Simulation summary

When Li₃LaBi₂ (P3̄m1) is calculated with r²SCAN, the electric field gradient V_zz at La is -1.69 ×10²¹ V/m², the (V_xx − V_yy)/V_zz at the La site is 0.00, the abs(C_Q) for La is 8.41 MHz, the maximum lanthanum nuclear quadrupole resonance (NQR) frequency is 1.80 MHz, the electric field gradient V_zz at Bi is 3.28 ×10²¹ V/m² and the (V_xx − V_yy)/V_zz at the Bi site is 0.00.